Calculated properties

[r²SCAN] FeSi2 (P4/mmm) (remark: the magnetic order is undecided): maximum on-site magnetic moment = 0.18 μB, saturation magnetic polarisation J_s = 0.05 T, magnitude of the spin polarization at the Fermi level = 73 %, energy of the lowest non-ferromagnetic order relative to the ferromagnetic state = 0.0 meV per magnetic atom
[r²SCAN] MoSeV2 (P4/nmm) (remark: the magnetic order is undecided): maximum on-site magnetic moment = 0.59 μB, saturation magnetic polarisation J_s = 0.08 T, magnitude of the spin polarization at the Fermi level = 50 %, energy of the lowest non-ferromagnetic order relative to the ferromagnetic state = 1 meV per magnetic atom
[r²SCAN] B3CoCr (Cmcm): maximum on-site magnetic moment = 1.68 μB, saturation magnetic polarisation J_s = 0.00 T, magnitude of the spin polarization at the Fermi level = 0.00 %, energy of the lowest non-ferromagnetic order relative to the ferromagnetic state = -34 meV per magnetic atom
[r²SCAN+U] O38TiW18 (C2/m): maximum on-site magnetic moment = 1.02 μB, saturation magnetic polarisation J_s = 0.00 T, magnitude of the spin polarization at the Fermi level = 0.00 %
[r²SCAN] Al2FeN3 (I-4m2): maximum on-site magnetic moment = 3.35 μB, saturation magnetic polarisation J_s = 0.00 T, energy of the lowest non-ferromagnetic order relative to the ferromagnetic state = -606 meV per magnetic atom
[r²SCAN] Mn2TiO6 (P1): maximum on-site magnetic moment = 2.46 μB, saturation magnetic polarisation J_s = 0.00 T, energy of the lowest non-ferromagnetic order relative to the ferromagnetic state = -18 meV per magnetic atom
[r²SCAN+rVV10] GaH2O4V (C2/m): maximum on-site magnetic moment = 1.53 μB, saturation magnetic polarisation J_s = 0.00 T, energy of the lowest non-ferromagnetic order relative to the ferromagnetic state = -6 meV per magnetic atom
[r²SCAN] zircon-type O4VYb (remark: the magnetic order is undecided): maximum on-site magnetic moment = 0.96 μB, saturation magnetic polarisation J_s = 0.00 T